compound; symmetry; system; method; remark; result
HfN/GaN/HfN stack in short circuit ((0001)-oriented wurtzite film, Hf-terminated (111) electrodes); -; 8 cation planes thick, rock-salt HfN strained to fit the film, single domain, at the interface that the polarization points away from; r2SCAN+rVV10; "not checked against measurements; an interface reacted"; "d(outermost film cations–first electrode plane) 3.05 Å; intralayer buckling of the electrode's 1st layer 0.00 Å; Bader charge summed over the near half of the electrode, per interface area 15.66 e/nm²; average net charge on the film's outermost nitrogen atoms from Bader analysis -1.65 e; height of the film's outermost N atom relative to its last cation plane 2.07 Å"
gaseous IrF2(OH); -; name: difluoro(hydroxo)iridium; binary-encounter-Bethe (BEB) theory on Hartree-Fock orbitals with an ωB97M-V threshold; "not checked against measurements; Hartree-Fock's electronic state may differ from DFT's"; "total electron ionization cross section at 100 eV 8.12 Å²; total electron ionization cross section at 200 eV 7.28 Å²; total electron ionization cross section at 500 eV 4.73 Å²; total electron ionization cross section at 1000 eV 2.99 Å²"
*O3 → *O2 + *O on Ru(0001) predosed with oxygen to 9.8 atoms nm⁻²; -; periodic surface cell of 1.02 square nanometres; harmonic transition-state theory on RPBE//rev-vdW-DF2; no saddle was found on the path; "log10 k_b (s⁻¹ per site, unit coverages) at 300 °C -4.0; log10 of the reactive sticking probability at 300 °C, assuming no blocking by the layer 0.0"
gas-phase reaction SnH3(nPr) → SnH4 + propene; -; -; transition-state theory on CCSD(T)//PBE0-D3(BJ); not checked against measurements; "lg(k∞/s⁻¹) at T = 200 °C -23.9; lg(k∞/s⁻¹) at T = 300 °C -17.3; lg(k∞/s⁻¹) at T = 400 °C -12.7"
gaseous Ir(SiH3)(CO)3; -; name: tricarbonyl(silyl)iridium; ωB97M-V//ωB97X-D3(BJ); -; "positive-ion energy change on relaxing from the neutral's geometry -0.43 eV; energy of the relaxed anion relative to the anion at the neutral geometry -0.31 eV"
monoclinic HfO2; P21/c, #14; Zr_{Hf}-H_{i} associate, charge +1, C1 symmetry, local vibrational mode: the highest of 2, mainly a stretch of O-H; RPBE at r2SCAN's lattice; -; ν_harm 3420 cm^-1
gas-phase oxidative addition of NH3 to CuI to form CuH(NH2)I; -; -; CCSD(T)//ωB97X-D3(BJ); "the same calculation in ωB97M-V missed its lab check on transition metals' reaction enthalpies; a large T1 diagnostic; a species has a lower, rearranged form; a species is a high-lying triplet, not what would really form"; enthalpy of reaction at 298 K 217.7 kJ/mol
fragmentation of surface-bound Mo(NH2)(CO)3 into surface-bound Mo(NH2)(CO)2 and CO on the (001) face of beta-Mo2N terminated by molybdenum and nitrogen; -; -; harmonic transition-state theory on RPBE//rev-vdW-DF2; the surface itself rearranges; log10 k_b (s⁻¹ per site, unit coverages) at 300 °C 2.5
amorphous In-Zn oxide (In:Zn = 1:5); -; "Zn atom (neighbours O at 1.88, 1.88 and 1.94 Å; nearest metal Zn at 2.78 Å; 2.52 Å from the defect) at an O vacancy (charge +2; the missing O was bonded to 4 Zn; nearest metals Zn at 2.1 Å, Zn at 2.5 Å, Zn at 2.6 Å, Zn at 2.7 Å and Zn at 3.7 Å)"; HSE06 ΔSCF on r2SCAN geometries; "not checked against measurements; a learned potential made the glass; includes a lasting rearrangement of the glass; without the cell's charged background, about 0.2 eV higher per unit of positive charge"; Zn 2p chemical shift in binding energy, referenced to the average of all Zn sites in the defect-free film 1.02 eV
low-density amorphous InGaZnO4 (4.75 g/cm³); -; "Ga atom (neighbours O at 1.80, 1.85, 1.91 and 1.92 Å; nearest metal Zn at 2.81 Å; 4.33 Å from the defect) at an O vacancy (charge +1; the missing O was bonded to 3 In; nearest metals In at 2.0 Å, In at 2.3 Å, In at 2.4 Å, Ga at 3.3 Å and Ga at 3.7 Å)"; HSE06 on r2SCAN geometries; "not checked against measurements; a learned potential made the glass; this method's Ga and In couplings were 30 to 70% too small in two measured radicals; the isotropic part lacks core polarization; this form is never the stable one in HSE06"; "isotropic hyperfine coupling a_iso of gallium-69 89.0 MHz; smallest-magnitude ⁶⁹Ga A-tensor principal value 82.0 MHz; intermediate-magnitude principal component of the gallium-69 hyperfine interaction 82.0 MHz; principal value of A(⁶⁹Ga) with the largest magnitude 101 MHz"
the reaction Mo(acac)3* + O* → Mo(acac)2* + CH3C(O)2CHC(CH3)O* on Mo(110); -; acac: acetylacetonate; r2SCAN+rVV10//rev-vdW-DF2; this method puts whole depositions too far uphill; reaction energy E_rxn, non-interacting separate adsorbates 0.26 eV
hydroxylated bixbyite Y2O3(111), with 3.1 bridging OH per nm²; -; "surface Y atom (bonded to 5 O; 1.4 Å below the adsorbate-free surface's top heavy atom) beside the adsorbed product of the step O-H* + HfCl4 → O-HfCl3* + HCl, coverage 0.52 per nm²"; r2SCAN+rVV10; the product may have lower forms; "minimum Y–O bond length 2.17 Å; maximum bond distance r_max(Y–O) 2.30 Å"
Si at the Cu(111)/Ta2N(0001) coincidence interface (trigonal Ta2N, Ta-terminated); -; one solute per 0.72 nm² of interface, lattice-matched at 13:9 surface cells with a 13.9° twist, mismatch strain of -1.2% and -1.2% taken up by Ta2N; RPBE; "not checked against measurements; an idealized interface, with no sites tried inside the Ta2N"; impurity segregation energy from substitutional solution in bulk copper, energetically most favourable site (negative if bound) -0.50 eV
parallel bilayer of HfSe2 with its upper layer shifted 7/12 of the cell's long diagonal from AbC CaB stacking; -; sites lettered from the bottom, anions in capitals, AbC AbC is at 1/3; r2SCAN+rVV10; not checked against measurements; "total energy relative to the AbC AbC-stacked bilayer 27.46 meV per unit cell; distance from the top atomic plane of the lower layer to the bottom atomic plane of the upper layer 3.295 Å"
vapor-phase oxidative addition of CH4 at the metal center of Ru(dmbd)(CO)2 leading to RuH(dmbd)(CH3)(CO)2; -; dmbd: 2,3-dimethylbutadiene; ωB97M-V//ωB97X-D3(BJ); "this method missed its lab check on transition metals' reaction enthalpies; a species has a lower, rearranged form; the path may end in a higher isomer of the product"; "enthalpy of reaction at 298 K 27.4 kJ/mol; Gibbs free energy of reaction at 100 °C and 1 bar 84.8 kJ/mol; Gibbs free energy of reaction at 200 °C and 1 bar 100.1 kJ/mol; Gibbs free energy of reaction at 300 °C and 1 bar 115.1 kJ/mol; Gibbs free energy of reaction at 400 °C and 1 bar 129.7 kJ/mol"
amorphous Ga-Zn oxide (Ga:Zn = 5:1); -; "Ga atom (neighbours O at 1.80, 1.84, 1.85 and 1.89 Å; nearest metal Ga at 3.01 Å), defect-free, quenched sample 2"; HSE06 ΔSCF on r2SCAN geometries; "not checked against measurements; a learned potential made the glass"; Ga 2p chemical shift in binding energy, referenced to the average of all Ga sites in the defect-free film -0.03 eV
gas-phase dissociative ionization e⁻ + AlH(NMe3) → AlH + NMe3⁺ + 2 e⁻; -; -; CCSD(T)//ωB97X-D3(BJ); not checked against measurements; 0 K thermochemical threshold energy 8.57 eV
free-standing Hf0.5Zr0.5O2 slab (parent phase: polar orthorhombic Pca21, orientation: (110), cation layers: 8); -; polar along c, Hf and Zr ordered in alternate layers, after adsorption of 5 H2O on each face of the 37 Å² cell; LDA on r2SCAN+rVV10 geometries; not checked against measurements; "E − E_ref (ref.: bulk monoclinic P21/c with isolated H2O at 0 K) -418.8 meV per cation; bulk energy difference ΔE, parent phase minus monoclinic (P21/c) phase 43.9 meV per cation"
Si; Fd-3m, #227; substitutional Zr on the Si site at the (111) extrinsic stacking fault, net charge 0, measured from its energy on the bulk site; r2SCAN (VASP); "not checked against measurements; a lower structure may be missing"; "E_seg (cubic stacking, 1.2 Å from the fault midplane) -0.521 eV; relative energy of the site with local hexagonal stacking at a distance of 2.0 Å from the middle of the fault 0.069 eV; relative energy of the site with local hexagonal stacking at a distance of 4.3 Å from the middle of the fault 0.055 eV; E_seg (cubic stacking, 5.1 Å from the fault midplane) -0.516 eV; E_seg (cubic stacking, 13.8 Å from the fault midplane) 0.001 eV"
oxidative addition (OA) saddle point of the gas-phase reaction Co(CH2CHCH2)(CO)2 + HCl → CoH(CH2CHCH2)Cl(CO)2; -; S = 0 pathway; ωB97X-D3(BJ); -; "Cl-H distance (breaking bond) 1.57 Å; Mayer bond order of the breaking Cl–H bond 0.43; interatomic distance R(Co-Cl) of the incipient bond 2.32 Å; Mayer bond order (MBO) of the Co–Cl bond being formed 0.60; interatomic distance R(Co-H) of the incipient bond 1.54 Å; Mayer bond order (MBO) of the Co–H bond being formed 0.45"
4H-SiC; P63mc; interstitial B, in the lowest form on its migration path; HSE; "a rival form or path lies close; not checked against measurements"; "lowest principal value of the defect elastic dipole, q = +3, Fermi energy at the valence-band maximum (expansion positive) -7.0 eV; middle of the three eigenvalues of the elastic dipole P, charge state q = +3, Fermi level pinned at the VBM, P > 0 for expansion 6.5 eV; largest principal elastic dipole component, q = +3, Fermi level referenced to and set at the VBM (positive sign for lattice dilation) 6.5 eV"
gas-phase reaction AsH2(tBu) + H2O → AsH(tBu)(OH) + H2; -; -; CCSD(T)//PBE0-D3(BJ); "not checked against measurements; the barrier from the reactants' complex may be much higher"; single-step enthalpy barrier at 298 K from separated reactants 239.8 kJ/mol
Ru(PF3) adsorbate on RuAl(100), Al-terminated; -; -; optB88-vdW//rev-vdW-DF2; the same calculation in rev-vdW-DF2 missed its lab check; ΔE_form (ref. Ru(s), HF(g), PH3(g), H2(g)) -2.08 eV
vanadium on W's site in free-standing monolayer 2H-WTe2; -; -; HSE; -; "stable defect charge q (E_F = midgap) -1 e; maximum stable charge state 0.00 e; most negative stable charge state -1 e"
missing O atom near the interface of amorphous SiO2 with amorphous InGaZnO4; -; d = 6.4 Å from interface 1 into a-InGaZnO4, first shell 1 Ga / 1 In / 1 Zn; HSE; "one site in one model; one charge is only metastable; the glass itself may hold the carrier; a nearby site is lower; a lower state of another sort isn't counted; a lower structure may be missing; this method missed its lab check"; "+2/+1 trap level above the valence band edge of amorphous InGaZnO4 3.10 eV; trap level (+2/+1) below E_C of a-InGaZnO4 -0.48 eV; +2/+1 trap level above the valence band edge of amorphous SiO2 3.46 eV; trap level (+2/+1) below E_C of a-SiO2 4.01 eV; +2/0 trap level above the valence band edge of amorphous InGaZnO4 2.64 eV; trap level (+2/0) below E_C of a-InGaZnO4 -0.02 eV"
B33 TiNi; Cmcm; r2SCAN structure, axes a < c < b; LAK + Boltzmann transport with a constant mean free path; the same calculation in r2SCAN missed its lab check; "apparent Hall density at T = 295 K based on the magnitude of the average R_H 3.37 ×10²² cm⁻³; Hall mobility at 295 K divided by the mean free path in nm 0.898 cm2/V·s"
monoclinic ZrO2; P21/c, #14; Ba_{Zr} center; DD-RSH-CAM; -; FWHM at room temperature of the luminescence from electron capture by a centre of charge -1 0.82 eV
sinoite (Si2N2O); -; Cu_{Si} center, charge -1, spin 1, about C1 symmetry, nucleus: N with 2 Si at 1.68 to 1.69 Å and 1 Cu at 1.91 Å, 1.91 Å from the atom with the most spin; HSE; -; "isotropic part of the nitrogen-14 hyperfine tensor 25.2 MHz; ¹⁴N anisotropic hyperfine constant b (A∥ = a + 2b) 5.80 MHz; e²Qq/h (¹⁴N) -2.78 MHz; EFG asymmetry (V_xx − V_yy)/V_zz 0.63; Voronoi spin population of the atom 0.235 electrons; PAW-sphere s spin population of the atom 0.020 electrons"
gaseous Al(Me-amd); -; name: (N,N'-dimethylacetamidinato)aluminium; binary-encounter-Bethe (BEB) theory on Hartree-Fock orbitals with an ωB97M-V threshold; not checked against measurements; "total electron ionization cross section at 50 eV 16.7 Å²; total electron ionization cross section at 70 eV 17.3 Å²; total electron ionization cross section at 100 eV 16.6 Å²; total electron ionization cross section at 200 eV 13.0 Å²; total electron ionization cross section at 500 eV 7.54 Å²; total electron ionization cross section at 1000 eV 4.55 Å²"
gaseous Mo(NtBu)2(NMe2); -; name: bis(tert-butylimido)(dimethylamido)molybdenum; binary-encounter-Bethe (BEB) theory on Hartree-Fock orbitals with an ωB97M-V threshold; "not checked against measurements; Hartree-Fock's electronic state may differ from DFT's"; "Maxwell-averaged electron ionisation rate coefficient ⟨σv⟩ at T_e = 2 eV 1.1e-15 m³/s; Maxwell-averaged electron ionisation rate coefficient ⟨σv⟩ at T_e = 3 eV 7.3e-15 m³/s; Maxwell-averaged electron ionisation rate coefficient ⟨σv⟩ at T_e = 5 eV 4.6e-14 m³/s; Maxwell-averaged electron ionisation rate coefficient ⟨σv⟩ at T_e = 10 eV 2.4e-13 m³/s"
SiH3 on unpassivated C54-TiSi2(001); -; non-dissociative adsorption, θ = 0.64 nm⁻²; rev-vdW-DF2; "not checked against measurements; the thin slab distorts; the surface is metastable, as it has a lower form"; adsorption energy, negative when adsorption is favourable -2.84 eV
SiHF3 adsorbate on Mo3Si(110), Si-terminated; -; -; optB88-vdW//rev-vdW-DF2; the same calculation in rev-vdW-DF2 missed its lab check on binding energies; "harmonic ΔG_ads at 200 °C, 10 Pa 0.48 eV; harmonic ΔG_ads at 300 °C, 10 Pa 0.73 eV; harmonic ΔG_ads at 400 °C, 10 Pa 0.98 eV"